First-principles data

Sr<sub>3</sub>Sb<sub>2</sub>O<sub>8</sub> (R-3m), (01-15) surface plane by r2SCAN (remark: perhaps lowered by a distortion) → surface energy 0.69 J/m^2
Pt<sub>3</sub>Sb (I4/mmm), (112) surface plane by r2SCAN → surface energy 1.13 J/m^2